Computed values

According to harmonic transition-state theory on optB88-vdW//rev-vdW-DF2, the elementary step W(C$_{2}$H$_{4}$)F$_{5}$* + * → WF$_{5}$* + C$_{2}$H$_{4}$* on W(110) (remark: the same calculation in rev-vdW-DF2 missed its lab check on barriers; the saddle is mainly another motion than the bond's breaking) has a base-10 logarithm of the per-site reverse rate constant in s⁻¹ at 300 °C and unit coverages of 0.5. At the r²SCAN+rVV10 level, a 2-atom Mo cluster on Mo(110), with half a layer of O in threefold hollows (2×1) (lowest energy found, reactions with the surface allowed) (remark: this method missed its lab check; it reacts with the surface, and a lower structure may well be missing) shows an E$_{b}$/n relative to isolated adatoms (positive = attractive) of 1.02 eV, an excess energy per atom relative to the bulk metal of 1.28 eV and an E$_{b}$/n relative to isolated gas-phase atoms (positive = bound) of 4.71 eV.